Simulation summary

With r2SCAN, we obtain for C40 TaGe2 (uniaxial [0001] strain of +1%, laterally clamped) a density of states within about 0.2 eV of the Fermi energy of 0.350 states/eV per atom, an E_strain of 2.003 meV per atom and an applied uniaxial stress (σ > 0 for tension) of 4.163 GPa.
Calculations on the titanium vanadium tungsten germanide TiVWGe6 (P2, No. 3) (-1.2% strain applied along the [010] axis) with PBE yield a density of states within about 0.2 eV of the Fermi energy of 0.459 states/eV per atom, an E_strain of 2.501 meV per atom and an applied uniaxial stress (σ > 0 for tension) of -4.147 GPa.
Calculations on ordered Sn0.25Si0.75 (P-4m2, No. 115) (at the lattice parameters of GeSi3) with PBEsol (remark: doubtful) yield a density of states within about 0.2 eV of the Fermi energy of 0.034 states/eV per atom.
Calculations on ordered Hf0.75Zr0.25N (Pm-3m, No. 221) with PBEsol yield a density of states within about 0.2 eV of the Fermi energy of 0.304 states/eV per atom.
With PBE, we obtain for Fe2Ni intermetallic (C2/m, No. 12) a density of states within about 0.2 eV of the Fermi energy of 0.802 states/eV per atom, a degree of spin polarisation around E_F of -38.82 % and a max. atomic spin moment m_s of 2.598 μ_B.
Calculations on L12 Ni3Fe with AM05 yield a density of states within about 0.2 eV of the Fermi energy of 0.728 states/eV per atom, a mean carrier speed at the Fermi energy of 3.278 10⁵ m/s, a degree of spin polarisation around E_F of -58.42 % and a max. atomic spin moment m_s of 2.756 μ_B. In the lab, Ni3Fe (Pm-3m) shows an ordered moment of 2.99 μB (Cu3Au type, for Fe, ordered state).
With LDA, we obtain for hcp Al a density of states within about 0.2 eV of the Fermi energy of 0.404 states/eV per atom and a mean carrier speed at the Fermi energy of 14.85 10⁵ m/s.
With LDA, we obtain for Ti4CN3 (R-3m, No. 166) (+1.5% (0001) biaxial strain) a density of states within about 0.2 eV of the Fermi energy of 0.373 states/eV per atom.